| Compound | Space group | Method | Reflectance (450 nm) [%] | Reflectance (550 nm) [%] | Reflectance (633 nm) [%] | Reflectance (650 nm) [%] |
|---|---|---|---|---|---|---|
| tetragonal LaCoRhAs2 | P4/nmm | r²SCAN | 40 | 40 | 42 | 43 |